Calculated properties

OH-terminated amorphous InGaZnO$_4$ (6.9 OH nm⁻²), surface Zn atom (bonded to 4 O; 2.5 Å below the adsorbate-free surface's top heavy atom) beside intact adsorbed InCl3, surface coverage 0.86 nm⁻² by PBEsol ΔSCF on r2SCAN+rVV10 geometries (remark: its lab check passed, but had no case like this; one small patch, and a learned potential made the glass; the surface is metastable, as it has a lower form; partly dissociated, with a bond stretched by over 18%; a bond of the surface opens) → Zn 2p3/2 relative binding energy (substrate line set to zero) 0.17 eV
hydroxylated wurtzite ZnO(0001), with 5.6 bridging OH per nm², surface Zn atom (bonded to 3 O, and to S of the adsorbate; 1.1 Å below the adsorbate-free surface's top heavy atom) beside reacted H2S (split into SH (on Zn) and H (on O)), coverage 0.92 per nm² by r2SCAN ΔSCF on r2SCAN+rVV10 geometries (remark: its lab check passed, but had no case like this; the slab has an unscreened polarization field; the slab's own field lowers the top's lines by roughly 0.2 eV against the substrate's; other products may be lower) → Zn 2p3/2 relative binding energy (substrate line set to zero) 0.39 eV, initial-state component of the Zn 2p3/2 binding energy shift with respect to the substrate line 0.44 eV